Simulation summary

A neutral As monovacancy (V_As) (site 3 of 6) in indium gallium arsenide In5GaAs6 (space group P3m1, No. 156) (calculated in a cell of 36 atoms) was studied in r2SCAN meta-GGA, where its mean outward displacement of first-shell atoms from the defect site equals -0.221 Å and its maximum host-atom displacement equals 0.403 Å.

The (001) surface of Y3Te2S2 (space group C2/m) (21.5 Å film) was studied in HSE06 hybrid DFT, where its density of electronic states g(E) within roughly 0.2 eV on either side of the Fermi level equals 0.236 states/eV per atom.

The (110) surface plane of intermetallic NbRu2Fe (space group P4/mmm, No. 123) (4.4 Å thick layer) was studied in PBEsol+DMFT, where its largest screened d-shell local moment in the paramagnetic phase equals 2.632 Bohr magnetons and its max. instantaneous d moment equals 2.845 Bohr magnetons.

A P dopant on a N site (P_N) in tungsten nickel nitride W3Ni2N (space group P4132, No. 213) (1 out of 4) was studied in SCAN+rVV10, where its density of electronic states g(E) within roughly 0.4 eV on either side of the Fermi level equals 0.580 states/eV per atom.

Within HSE06 hybrid DFT, As4HfNbTi4Zr2 (space group Amm2, No. 38) is found to have a formation enthalpy of -1.02 eV/atom.

Within BEEF-vdW, P substituting for C (next to 1 H) in ZnC4H2O4 (space group C2/c) (1 in 16) is found to have a net spin magnetization integrated over the cell of 1 Bohr magnetons and a maximum local spin moment of 0.306 Bohr magnetons.

Within r2SCAN meta-GGA, Mg substituting for In in La3RuIn (space group R3c) (1 in 6) is found to have a density of electronic states g(E) within roughly 0.4 eV on either side of the Fermi level of 0.765 states/eV per atom.

Within r2SCAN meta-GGA, intermetallic Ba4PtPd2 (space group I-42d, No. 122) is found to have a lattice parameter a of 9.761 Å and a c lattice constant of 9.758 Å.